{"compound": "triclinic CsKSiTeSe2", "space_group": "P-1", "method": "r²SCAN+rVV10", "mean Bader charge (Cs) [e]": 0.80, "mean Bader charge (K) [e]": 0.82, "mean Bader charge (Si) [e]": 1.74, "mean Bader charge (Te) [e]": -0.77, "mean Bader charge (Se) [e]": -1.30}
{"compound": "CsCdVBr6", "space_group": "C2", "method": "r²SCAN+U+rVV10", "mean Bader charge (Cs) [e]": 0.88, "mean Bader charge (Cd) [e]": 1.09, "mean Bader charge (V) [e]": 1.66, "mean Bader charge (Br) [e]": -0.60}
{"compound": "rhombohedral Rb6ZrF12", "space_group": "R-3", "method": "DFT (r2SCAN)", "mean Bader charge (Rb) [e]": 0.91, "mean Bader charge (Zr) [e]": 2.87, "mean Bader charge (F) [e]": -0.70}
{"compound": "tetragonal LaRh4Ge6", "space_group": "I-42m", "method": "DFT (r2SCAN)", "mean Bader charge (La) [e]": 1.60, "mean Bader charge (Rh) [e]": -0.65, "mean Bader charge (Ge) [e]": 0.16}
{"compound": "Zr2IrGe2", "space_group": "P4/mbm", "method": "DFT (r2SCAN)", "mean Bader charge (Zr) [e]": 1.44, "mean Bader charge (Ir) [e]": -1.44, "mean Bader charge (Ge) [e]": -0.72}
{"compound": "YPd9Al2", "space_group": "P4/mmm", "method": "DFT (r2SCAN)", "mean Bader charge (Y) [e]": 1.73, "mean Bader charge (Pd) [e]": -0.57, "mean Bader charge (Al) [e]": 1.70}
{"compound": "NbMnAl2", "space_group": "P4/mmm", "method": "DFT (r2SCAN)", "mean Bader charge (Nb) [e]": 0.08, "mean Bader charge (Mn) [e]": -0.45, "mean Bader charge (Al) [e]": 0.19}
{"compound": "cubic V6PtSn", "space_group": "Pm-3", "method": "DFT (r2SCAN)", "mean Bader charge (V) [e]": 0.59, "mean Bader charge (Pt) [e]": -2.25, "mean Bader charge (Sn) [e]": -1.29}
{"compound": "tetragonal Ca2Ru5Ga9", "space_group": "I4/mmm", "method": "DFT (r2SCAN)", "mean Bader charge (Ca) [e]": 1.32, "mean Bader charge (Ru) [e]": -0.73, "mean Bader charge (Ga) [e]": 0.11}
{"compound": "monoclinic Sr4IrGa", "space_group": "C2/c", "method": "DFT (r2SCAN)", "mean Bader charge (Sr) [e]": 1.14, "mean Bader charge (Ir) [e]": -2.06, "mean Bader charge (Ga) [e]": -2.50}
{"compound": "RbSnBr2F", "space_group": "P21/m", "method": "r²SCAN+rVV10", "mean Bader charge (Rb) [e]": 0.87, "mean Bader charge (Sn) [e]": 1.28, "mean Bader charge (Br) [e]": -0.68, "mean Bader charge (F) [e]": -0.80}
{"compound": "orthorhombic LiBa2Si3", "space_group": "Fddd", "method": "DFT (r2SCAN)", "mean Bader charge (Li) [e]": 0.84, "mean Bader charge (Ba) [e]": 1.20, "mean Bader charge (Si) [e]": -1.08}
{"compound": "monoclinic Sr2HfVO6", "space_group": "C2/m", "method": "r²SCAN+U", "mean Bader charge (Sr) [e]": 1.62, "mean Bader charge (Hf) [e]": 2.64, "mean Bader charge (V) [e]": 2.25, "mean Bader charge (O) [e]": -1.36}
{"compound": "orthorhombic TaRhCu", "space_group": "Imm2", "method": "DFT (r2SCAN)", "mean Bader charge (Ta) [e]": 1.23, "mean Bader charge (Rh) [e]": -0.93, "mean Bader charge (Cu) [e]": -0.30}
{"compound": "orthorhombic Gd2TeO6", "space_group": "P212121", "method": "DFT (r2SCAN)", "mean Bader charge (Gd) [e]": 2.23, "mean Bader charge (Te) [e]": 3.43, "mean Bader charge (O) [e]": -1.32}
{"compound": "rhombohedral Rb7N12Se", "space_group": "R-3", "method": "DFT (r2SCAN)", "mean Bader charge (Rb) [e]": 0.83, "mean Bader charge (N) [e]": -0.36, "mean Bader charge (Se) [e]": -1.46}
{"compound": "orthorhombic Y2CoIrGa4", "space_group": "Amm2", "method": "DFT (r2SCAN)", "mean Bader charge (Y) [e]": 1.68, "mean Bader charge (Co) [e]": -0.75, "mean Bader charge (Ir) [e]": -1.71, "mean Bader charge (Ga) [e]": -0.23}
{"compound": "monoclinic Cu3Au2Be2", "space_group": "C2/m", "method": "DFT (r2SCAN)", "mean Bader charge (Cu) [e]": -0.17, "mean Bader charge (Au) [e]": -1.24, "mean Bader charge (Be) [e]": 1.50}
{"compound": "GdNiAl4Ge2", "space_group": "R-3m", "method": "DFT (r2SCAN)", "mean Bader charge (Gd) [e]": 1.56, "mean Bader charge (Ni) [e]": -3.76, "mean Bader charge (Al) [e]": 1.70, "mean Bader charge (Ge) [e]": -2.31}
{"compound": "hexagonal Sc3CoGa5", "space_group": "P-62m", "method": "DFT (r2SCAN)", "mean Bader charge (Sc) [e]": 1.51, "mean Bader charge (Co) [e]": -0.93, "mean Bader charge (Ga) [e]": -0.72}
{"compound": "hexagonal La5Si3C", "space_group": "P63/mcm", "method": "DFT (r2SCAN)", "mean Bader charge (La) [e]": 1.44, "mean Bader charge (Si) [e]": -1.76, "mean Bader charge (C) [e]": -1.90}
{"compound": "tetragonal Y2CuAu4Ga3", "space_group": "P-4m2", "method": "DFT (r2SCAN)", "mean Bader charge (Y) [e]": 1.83, "mean Bader charge (Cu) [e]": 0.02, "mean Bader charge (Au) [e]": -1.16, "mean Bader charge (Ga) [e]": 0.32}
{"compound": "orthorhombic Y3Ag2Ga3", "space_group": "Cmcm", "method": "DFT (r2SCAN)", "mean Bader charge (Y) [e]": 1.64, "mean Bader charge (Ag) [e]": -1.06, "mean Bader charge (Ga) [e]": -0.93}
{"compound": "LiSr2InB4O10", "space_group": "P21/c", "method": "DFT (r2SCAN)", "mean Bader charge (Li) [e]": 0.91, "mean Bader charge (Sr) [e]": 1.67, "mean Bader charge (In) [e]": 2.06, "mean Bader charge (B) [e]": 2.41, "mean Bader charge (O) [e]": -1.60}